Q: What does r2SCAN+SOC give for Sn on the Al site (Sn_{Al}) in L21 NbRu2Al (1/8 substitution)?
A: The near-Fermi-level density of states (DOS, window half-width ≈ 0.4 eV) is 0.330 states/eV per atom.

Task: estimate the PET-OMat-S (machine-learned potential) result for a neutral Pd vacancy (V_{Pd}) (4-fold site) in tetragonal Sr2PtPd3Ga4 (P-4m2) (relative to the pure elements, supercell of 30 atoms).
Answer: energy of formation 1.1 eV

Task: estimate the r²SCAN result for Ga substituting for Cu in NiAs-type SnCu (P63/mmc) (1 in 16) (remark: doubtful).
Answer: near-Fermi-level density of states (DOS, window half-width ≈ 0.4 eV) 0.314 states/eV per atom

Task: estimate the r²SCAN result for a (10-10)-oriented hexagonal Fe3Al2Si surface (P6_3/mmc) (slab thickness = 12.4 Å).
Answer: avg. NN distance r_NN 2.442 Å, distance between the top and bottom atomic planes of the slab 11.17 Å and closest atom–atom distance 2.280 Å

Task: estimate the N12 result for the (110) surface of Ta3Mo2 (I4/mmm) (6.8 Å film).
Answer: near-Fermi-level density of states (DOS, window half-width ≈ 0.2 eV) 0.966 states/eV per atom

Task: estimate the r2SCAN+D3(BJ)-ATM result for W on the Sc site (W_{Sc}) (3-fold site) in hexagonal Sc3C2Sb (P6_3/mmc) (1/18 substitution) (remark: doubtful: the cells may differ in a second way, such as a distortion that only some of them made, so their differences needn't come from the stated change).
Answer: near-Fermi-level density of states (DOS, window half-width ≈ 0.4 eV) 0.319 states/eV per atom

Task: estimate the r²SCAN result for hexagonal CsMnBr3 (P6_3/mmc) (remark: not the ground state).
Answer: unit-cell parameter a 7.686 Å, unit-cell parameter c 6.522 Å, D_calc 4.256 g/cm³, avg. NN distance r_NN 2.921 Å and mean Cs–neighbor distance (12 nearest neighbors) 3.917 Å
When CsMnBr3 (P63/mmc) is measured, a = 7.609 Å (CsNiCl3 type) and the density is 4.3 g/cm³ (CsNiCl3 type, 298 K, pycnometry).

Q: What does r²SCAN give for a (10-10)-oriented trigonal Hg2NbF6 surface (P-31m) (slab thickness = 17.3 Å)?
A: The calculated band gap is 0.0 eV.